Simulation summary

## Hf2Ir2Sn in P4/mbm
r2SCAN results
absorptive part of the interband relative permittivity at 0.5 eV: 43
absorptive part of the interband relative permittivity at 0.75 eV: 71
absorptive part of the interband relative permittivity at 1 eV: 47
absorptive part of the interband relative permittivity at 1.25 eV: 48
absorptive part of the interband relative permittivity at 1.5 eV: 38
absorptive part of the interband relative permittivity at 2 eV: 18

## La2Rh5Zn2Bi in P4/mbm
r2SCAN results
absorptive part of the interband relative permittivity at 0.5 eV: 50
absorptive part of the interband relative permittivity at 0.75 eV: 26
absorptive part of the interband relative permittivity at 1 eV: 27
absorptive part of the interband relative permittivity at 1.25 eV: 25
absorptive part of the interband relative permittivity at 1.5 eV: 20
absorptive part of the interband relative permittivity at 2 eV: 21

## Ni2IrSb6 in P-31m
r2SCAN results
absorptive part of the interband relative permittivity at 0.5 eV: 23
absorptive part of the interband relative permittivity at 0.75 eV: 20
absorptive part of the interband relative permittivity at 1 eV: 20
absorptive part of the interband relative permittivity at 1.25 eV: 20
absorptive part of the interband relative permittivity at 1.5 eV: 30
absorptive part of the interband relative permittivity at 2 eV: 46

## Sc4Pd2Cu3 in C2/m
r2SCAN results
absorptive part of the interband relative permittivity at 0.5 eV: 84
absorptive part of the interband relative permittivity at 0.75 eV: 45
absorptive part of the interband relative permittivity at 1 eV: 23
absorptive part of the interband relative permittivity at 1.25 eV: 18
absorptive part of the interband relative permittivity at 1.5 eV: 16
absorptive part of the interband relative permittivity at 2 eV: 10

## Ca2RhPdP2 in Pmc21
r2SCAN results
absorptive part of the interband relative permittivity at 0.5 eV: 4.4
absorptive part of the interband relative permittivity at 0.75 eV: 7.7
absorptive part of the interband relative permittivity at 1 eV: 6.9
absorptive part of the interband relative permittivity at 1.25 eV: 12
absorptive part of the interband relative permittivity at 1.5 eV: 21
absorptive part of the interband relative permittivity at 2 eV: 14

## La2Pt8Si in Amm2
r2SCAN results
absorptive part of the interband relative permittivity at 3 eV: 14
absorptive part of the interband relative permittivity at 5 eV: 7.2

## La3Ir3Ga8 in Immm
r2SCAN results
absorptive part of the interband relative permittivity at 0.5 eV: 39
absorptive part of the interband relative permittivity at 0.75 eV: 30
absorptive part of the interband relative permittivity at 1 eV: 27
absorptive part of the interband relative permittivity at 1.25 eV: 26
absorptive part of the interband relative permittivity at 1.5 eV: 27
absorptive part of the interband relative permittivity at 2 eV: 25

## Mg8AgZn2 in Immm
r2SCAN results
absorptive part of the interband relative permittivity at 3 eV: 6.2
absorptive part of the interband relative permittivity at 5 eV: 1.1